Simulation summary

Task: estimate the r2SCAN+rVV10 result for a random mixed crystal of HgₓPd₁₋ₓSe (x = 0.733) (F-43m, #216) (remark: The cell didn't keep the structure that is given, since its atoms moved up to 1.4 Å from their sites and it was strained by 11%, so its values are those of a distorted form).
Answer: ⟨Hg–Se⟩ bond length 2.72 Å and ⟨Pd–Se⟩ bond length 2.51 Å

Task: estimate the r2SCAN+rVV10 result for a random mixed crystal of HgₓRu₁₋ₓS (x = 0.633) (F-43m, #216) (remark: The cell didn't keep the structure that is given, since its atoms moved up to 1.6 Å from their sites, so its values are those of a distorted form).
Answer: ⟨Hg–S⟩ bond length 2.64 Å and ⟨Ru–S⟩ bond length 2.27 Å